Task: estimate the HSE06 result for an interstitial W atom (W_i) in wurtzite GaN (P63mc, hexagonal) (charge +1, spin 1/2, about Cs symmetry, nucleus: Ga with 4 N at 1.93 to 1.95 Å, 4.96 Å from the atom with the most spin, mean of 2 alike) (remark: the isotropic part lacks core polarization).
Answer: isotropic ⁶⁹Ga hyperfine coupling a 8.45 MHz and axial ⁶⁹Ga hyperfine coupling b (A∥ = a + 2b) 0.75 MHz

Q: What does PBEsol on HSE06 geometries give for the Zn-Zn pair (ZnGa–ZnGa) in β-Ga2O3 (charge -1, spin 1/2, on the Ga site with 4 O at a mean 1.84 Å and the Ga site with 4 O at a mean 1.84 Å, about Cs symmetry, nucleus: Ga with 6 O at 1.93 to 2.08 Å, 1.97 Å from the atom with the most spin) (remark: the isotropic part lacks core polarization)?
A: The isotropic ⁶⁹Ga hyperfine coupling a is -60.1 MHz and the axial ⁶⁹Ga hyperfine coupling b (A∥ = a + 2b) is 0.47 MHz.

Task: estimate the PBEsol on HSE06 geometries result for the B-Ga pair (BGa–GaAs) in ZB AsGa (charge -1, spin 1/2, about Cs symmetry, nucleus: Ga with 1 Ga at 2.43 Å and 3 As at 2.48 to 2.50 Å, 2.43 Å from the atom with the most spin) (remark: rough, as it's sensitive to the k-mesh; the isotropic part lacks core polarization).
Answer: isotropic ⁶⁹Ga hyperfine coupling a -43.0 MHz and axial ⁶⁹Ga hyperfine coupling b (A∥ = a + 2b) 0.31 MHz